According to r²SCAN, Mg2RuGa3 (R-3m) has an electronic density of states near the Fermi level (within about 0.4 eV) of 0.377 states/eV per atom.
At the vdW-DF-cx level, Ti substituting for Lu (8-fold site) in Lu5Sn3 (P63/mcm) (10% Ti) shows an electronic density of states near the Fermi level (within about 0.4 eV) of 0.664 states/eV per atom and a spin polarisation near the Fermi level of 5.96 %.
At the MS2 level, Pd6AgGa2 (Fmmm) shows an electronic density of states near the Fermi level (within about 0.4 eV) of 0.383 states/eV per atom.
At the SG4 level, Au6Ag5Cu (Immm) shows an electronic density of states near the Fermi level (within about 0.4 eV) of 0.274 states/eV per atom.